When La3ZnO6 (space group Cmc2_1) is calculated with r2SCAN, with independent particles, the Im(ñ) of the film at 248 nm is 0.10 and the film refractive index at 248 nm is 2.43.
When the BaInO3 (110) surface (space group Pm-3m) is calculated with r2SCAN, the specific surface energy is 0.80 J/m2.